Calculated properties

Compound  Symmetry  System  Theory  Surface energy σ [J/m^2]
inverse spinel Zn2SnO4  Imma  (001) facet  r2SCAN+rVV10  1.60
Sr2Nb2O7  P-1  (001) facet  r2SCAN  0.72
eta-carbide Mo3Mn3C  -  (311) facet  r2SCAN  2.74
YSiH  Cmcm  (131) facet  r2SCAN  1.12
Li2SnS3  Cc  (110) facet  r2SCAN+rVV10  0.49
ZnAl4As4Se  R3m  (0001) facet  r2SCAN  0.87
Al2GeTe  P-4m2  (100) surface  r2SCAN  0.78
Tl5Hg2Te5  C2/m  (20-1) facet  r2SCAN+rVV10  0.35